r2SCAN meta-GGA run on diamond-cubic germanium finished: longitudinal speed of sound in a polycrystal = 5.230 km/s, transverse speed of sound in a polycrystal = 3.231 km/s, elastic Debye temperature = 373.9 K [expt.: longitudinal speed of sound 5.295 km/s (cubic, 0 K), transverse speed of sound 3.2 km/s (cubic), Debye temperature 360 K (diamond, mean value)]
DFT (PBE) run on rock-salt PbSe in Fm-3m finished: longitudinal speed of sound in a polycrystal = 3.219 km/s, transverse speed of sound in a polycrystal = 1.833 km/s, elastic Debye temperature = 194.9 K [expt.: longitudinal speed of sound 3200 m/s (300 K, ultrasonic pulse-echo), transverse speed of sound 1750 m/s (300 K, ultrasonic pulse-echo), Debye temperature 138 K (200 K, calorimetric)]
DFT-LDA run on Ba4SeS7 in P1 finished: longitudinal speed of sound in a polycrystal = 3.819 km/s, transverse speed of sound in a polycrystal = 1.772 km/s, elastic Debye temperature = 196.3 K
DFT (PBEsol) run on RbCs3Br2I2 in I4mm finished: longitudinal speed of sound in a polycrystal = 2.346 km/s, transverse speed of sound in a polycrystal = 1.329 km/s, elastic Debye temperature = 127.6 K